First-principles data

MgNbRuIn (F-43m)
functional: HSE06
calculated direct band gap: 1.49 eV
calculated E_g (with SOC): 1.03 eV

NiPS3 (R-3)
functional: HSE06
calculated direct band gap: 3.05 eV
experiment: NiPS3 (monoclinic, C2/m): band gap = 1.6 eV (approximate)

wurtzite AlN (P63mc)
functional: HSE06
calculated direct band gap: 5.60 eV
calculated E_g (with SOC): 5.60 eV
experiment: band gap = 6.2 eV (adamantine, 300 K), band gap = 6.0 eV (direct)

Na5NpO4 (C2/m)
functional: HSE06
calculated direct band gap: 0.66 eV

CsNaZnCl4 (P2_1/m)
functional: HSE06
calculated direct band gap: 5.98 eV
calculated E_g (with SOC): 5.97 eV

YNbON2 (P1)
functional: HSE06
calculated direct band gap: 2.66 eV
calculated E_g (with SOC): 2.32 eV

SrPaO2N (I4/mcm)
functional: HSE06
calculated direct band gap: 3.62 eV
calculated E_g (with SOC): 3.23 eV
calculated direct band gap with SOC: 3.31 eV

CsLiMnS2 (I-4m2)
functional: r2SCAN
calculated direct band gap: 2.75 eV

Na3SnSi3O9F (C2/m)
functional: HSE06
calculated direct band gap: 6.14 eV
calculated E_g (with SOC): 5.98 eV
calculated direct band gap with SOC: 6.14 eV

NaCu3ZrTe4 (P-43m)
functional: HSE06
calculated direct band gap: 2.80 eV
calculated E_g (with SOC): 2.24 eV
calculated direct band gap with SOC: 2.77 eV

CuPtCl4 (C2/c)
functional: HSE06
calculated direct band gap: 1.65 eV

Hg3GeS2F6 (P-3m1)
functional: r2SCAN+rVV10
calculated direct band gap: 3.74 eV
calculated E_g (with SOC): 3.41 eV

Rb2KNpS4 (P2/m)
functional: HSE06
calculated direct band gap: 1.72 eV

La3WN5 (I4/mcm)
functional: HSE06
calculated direct band gap: 1.64 eV
calculated E_g (with SOC): 1.58 eV
calculated direct band gap with SOC: 1.60 eV

Sn3S2I2 (C2/m)
functional: HSE06
calculated direct band gap: 1.50 eV
calculated E_g (with SOC): 1.32 eV
calculated direct band gap with SOC: 1.43 eV

Cs3RbOCl2 (Immm)
functional: HSE06
calculated direct band gap: 1.69 eV
calculated E_g (with SOC): 1.69 eV

Ag2In2Te3Se (C2)
functional: HSE06
calculated direct band gap: 0.95 eV
calculated E_g (with SOC): 0.76 eV
calculated direct band gap with SOC: 0.76 eV

Na3Y2RhO6 (C2/m)
functional: HSE06
calculated direct band gap: 3.76 eV
calculated E_g (with SOC): 3.70 eV

Fr2TlAlCl6 (Fm-3m)
functional: HSE06
calculated direct band gap: 5.08 eV
calculated E_g (with SOC): 4.44 eV
calculated direct band gap with SOC: 4.90 eV

BaFeN3 (Cmcm)
functional: HSE06
calculated direct band gap: 1.73 eV

ZnIn2Te2Se2 (P1)
functional: HSE06
calculated direct band gap: 1.62 eV
calculated E_g (with SOC): 1.46 eV
calculated direct band gap with SOC: 1.46 eV

KYPo2 (R-3m)
functional: HSE06
calculated direct band gap: 2.48 eV
calculated E_g (with SOC): 0.80 eV
calculated direct band gap with SOC: 1.61 eV

Rb2AgCrCl6 (Fm-3m)
functional: r2SCAN+U+rVV10
calculated direct band gap: 1.96 eV

alpha-Na2S2
functional: r2SCAN
calculated direct band gap: 2.05 eV